Calculated properties

At the r2SCAN+rVV10 level, RbHgI₃ (P4/mmm) shows a shear modulus of 10 GPa and an elastic modulus of 25 GPa.
According to r2SCAN+U+rVV10, the La₃TiO₆(110) surface (Cmc2₁) has an ionisation energy of 2.52 eV.